Calculated properties

| compound | space group | case | method | result | experimental value |
|---|---|---|---|---|---|
| GaZn2CuTe4 | I-42m | - | r2SCANh | magnetization M 0.00 μ_B/atom | - |
| Cs2SeF6 | Fm-3m | nonmagnetic calculation | r2SCAN | volume 21.0 Å^3/atom | - |
| Pd2S3Cl | C2/m | - | HSE06 | calculated minimum direct band gap 1.47 eV | - |
| Ni2SrO5 | C2/c | - | r2SCAN+rVV10 | theoretical density 4.99 g cm⁻³; formation energy with respect to competing phases 35 meV/atom; cohesive energy 4.83 eV per atom | - |
| γ-Ag2WO4 | Fd-3m | - | r2SCAN+U | magnetization M 0.00 μ_B/atom | - |
| TaMnRb2S4 | P4_222 | - | r2SCAN+rVV10 | E_f -1.26 eV per atom | - |
| alpha-As2Te3 | C2/m | - | rev-vdW-DF2 | theoretical density 6.15 g cm⁻³; formation energy with respect to competing phases -11 meV/atom | density 6.25 g/cm³ (monoclinic) |
| L12 InZr3 | - | - | PBE | E_f -0.25 eV per atom | - |
| PdOsTi2 | Pm-3m | - | PBE | theoretical density 10.61 g cm⁻³; formation energy with respect to competing phases 51 meV/atom; cohesive energy 6.24 eV per atom; D(EF) 1.02 per eV per atom | - |
| BaCrTiF7 | Cc | - | r2SCAN | E_f -3.54 eV per atom | - |
| LiB4F13 | P1 | - | r2SCAN | E_f -3.04 eV per atom | - |
| KSrRuO4 | P4/nmm | - | a learned potential, which relaxed it where DFT didn't | volume V from ML-potential-only geometry optimization 13.87 Å^3/atom; MLIP formation energy of the MLIP-relaxed structure -1.869 eV per atom; ML-predicted energy above hull at the ML-relaxed geometry 3 meV/atom | - |
| BeNi2Ta | Fm-3m | - | r2SCAN | magnetization M 0.00 μ_B/atom | - |
| Ba3(BO3)2 | R-3c | - | r2SCAN | E_f -3.02 eV per atom | - |
| Be3Ni2Nb | P6/mmm | - | PBEsol, quasi-harmonic to first order | direction-averaged linear CTE at 300 K from PBEsol 8.2 10⁻⁶/K; PBEsol mean coefficient of linear thermal expansion (CLTE) between 300 and 1000 K 9.7 10⁻⁶/K; PBEsol Grüneisen parameter γ at 300 K 1.42; (∂P/∂T)_V at 300 K from PBEsol 4.53 MPa/K | - |
| BePtTe3 | R-3 | - | HSE06 | calculated bandgap energy 0.00 eV | - |
| Cr4Zr3Ge4 | I4/mmm | - | PBEsol | maximum local magnetic moment 1.66 Bohr magnetons; net magnetization 0.00 T; magnitude of the spin polarization at the Fermi level 0.0 %; lowest energy among non-FM spin configurations, referenced to FM -80 meV per magnetic atom | - |
| Ir2ScLi3Sb2 | I-42d | - | r2SCAN | magnetization M 0.00 μ_B/atom | - |
| NbB6 | Pm-3m | nonmagnetic calculation | PBE | volume 9.4 Å^3/atom | - |
| Si2OF6 | C2/m | - | r2SCAN+D4 | magnetization M 0.00 μ_B/atom | - |
| (SCl2)(POCl3) | P-1 | - | r2SCAN+D4 | volume 25.7 Å^3/atom | - |
| Th(CN2)2 | P4/mcc | - | r2SCAN | theoretical density 4.21 g cm⁻³; formation energy with respect to competing phases 133 meV/atom; cohesive energy 6.36 eV per atom | - |
| AlGdI | P-3m1 | - | r2SCAN+rVV10 | E_f -1.02 eV per atom | - |
| GaLa | Pnma | - | r2SCAN | calculated bandgap energy 0.00 eV | - |
| FeSc2S4 | Fd-3m | - | r2SCAN | maximum local magnetic moment 3.34 Bohr magnetons; net magnetization 0.00 T | - |
| NaMn2SbTe | I4mm | - | r2SCAN | theoretical density 4.49 g cm⁻³; formation energy with respect to competing phases 46 meV/atom; cohesive energy 3.00 eV per atom | - |
| SrBaLi4 | P6_3mc | - | r2SCAN | volume 34.2 Å^3/atom | - |
| SrSi4As2 | Cmmm | - | r2SCAN | theoretical density 3.69 g cm⁻³; formation energy with respect to competing phases 98 meV/atom; cohesive energy 4.10 eV per atom; D(EF) 0.07 per eV per atom | - |
| NiGaGe | Cmce | no spin | r2SCAN | E_f -0.24 eV per atom | - |
| Cu2CsClF5 | Cc | - | r2SCAN | volume 16.5 Å^3/atom | - |
| PtNi3Na3O8 | R-3 | - | r2SCAN+U | E_f -1.26 eV per atom | - |
| LiVMoO6 | Cc | - | PBE | calculated bandgap energy 3.15 eV | - |